DFT results

neutral Ir atom interacting with a neutral Tl atom in vacuum, energies in the center-of-mass system, classical scattering by the repulsive branch of the lowest state identified by scalar-relativistic Hartree-Fock (remark: not checked against measurements) -> momentum-transfer cross section (at 100 eV) 6.10 Å², momentum-transfer cross section (at 300 eV) 3.99 Å², momentum-transfer cross section (at 1000 eV) 2.34 Å², momentum-transfer cross section (at 3000 eV) 1.36 Å²
neutral Co atom interacting with a neutral Ru atom in vacuum, energies in the center-of-mass system, classical scattering by the repulsive branch of the lowest state identified by scalar-relativistic LDA (remark: not checked against measurements) -> momentum-transfer cross section (at 100 eV) 3.59 Å², momentum-transfer cross section (at 300 eV) 2.36 Å², momentum-transfer cross section (at 1000 eV) 1.36 Å², momentum-transfer cross section (at 3000 eV) 0.739 Å²
neutral Kr atom interacting with a neutral Xe atom in vacuum, energies in the center-of-mass system, classical scattering by the repulsive branch of the lowest state identified by scalar-relativistic Hartree-Fock (remark: the same calculation in r2SCAN missed its lab check on noble gases' repulsion below 80 eV) -> momentum-transfer cross section (at 100 eV) 6.17 Å², momentum-transfer cross section (at 300 eV) 3.57 Å², momentum-transfer cross section (at 1000 eV) 1.88 Å², momentum-transfer cross section (at 3000 eV) 0.977 Å²
neutral Li atom interacting with a neutral Zn atom in vacuum, energies in the center-of-mass system, classical scattering by the repulsive branch of the lowest state identified by scalar-relativistic LDA (remark: not checked against measurements) -> momentum-transfer cross section (at 100 eV) 1.56 Å², momentum-transfer cross section (at 300 eV) 0.787 Å², momentum-transfer cross section (at 1000 eV) 0.315 Å², momentum-transfer cross section (at 3000 eV) 0.122 Å²